Simulation summary

formula	space group	method	result
Sn₃AlBa₂	#8	r2SCAN	resistivity times mean free path along worst axis 41.7 ×10⁻¹⁶ Ω m²
sodium lanthanum tungstate	#82	r2SCAN	energy above hull 0.0 meV/atom; cohesive energy 6.39 eV/atom; density 6.57 g/cm³; formation energy with spin-orbit coupling -2.741 eV/atom
RuCoZrSi₂	#119	r2SCAN	field gradient Vzz (Si) -1.58 ×10²¹ V/m²; field gradient's asymmetry (Si) 0.16
RbZn2NpBr8	R-3	r²SCAN+rVV10	magnetisation 0.12 T
WVTa₁₄	#65	r2SCAN	energy of formation -0.01 eV/atom
Cm₃Ta₂N₆	#139	r2SCAN	formation energy with spin-orbit coupling -1.478 eV/atom; states at Fermi level with spin-orbit coupling 0.11 per eV per atom
BiNdI₆	#5	r²SCAN+rVV10	hole density of states mass 4.1 m_e; effective density of valence states at 300 K 2.1e+20 per cm³; distance to the next valence band 0.01 eV
Mg₄SrGe₂	#136	r2SCAN	field gradient Vzz (Sr) 0.41 ×10²¹ V/m²; field gradient's asymmetry (Sr) 0.19; quadrupole coupling size (Sr) 3.04 MHz; highest NQR line (Sr) 0.506 MHz; field gradient Vzz (Mg) 0.71 ×10²¹ V/m²; field gradient's asymmetry (Mg) 0.70